Simulation summary

1. Ag2Zn2AlInSe6 [P1]: HSE computed band gap 1.24 eV
2. MnRuRhGe [F-43m]: HSE (remark: without LO-TO splitting) maximum zone-center phonon frequency (no LO-TO splitting) 265 cm-1
3. Fe3GaSi2 [P6/mmm]: PBEsol+DMFT largest paramagnetic-state d-shell local moment at long times 1.054 Bohr magnetons, largest unscreened (instantaneous) d-shell local moment 1.925 Bohr magnetons, m*/m_band 2.700
4. ScBr2Cl [C2/m]: DFT-LDA directionally averaged hole effective mass (harmonic mean) 0.997 mₑ, maximum zone-centre phonon frequency ω_max of the modelled cell 337.3 cm-1
5. Ag6In [C2/m]: GGA-PBEsol elastic-constant Debye temperature TD 228.5 K
6. NbMoSi [P-62m]: HISS cell volume per atom 15.0 Å3/atom
7. CsGaGeBrCl5 [P1]: GGA-PBEsol total (electronic + ionic) dielectric constant 13.6
8. CdSi [Pnma], same cell size and shape as MgSi: r²SCAN DOS within ~0.4 eV of EF 0.239 states/eV per atom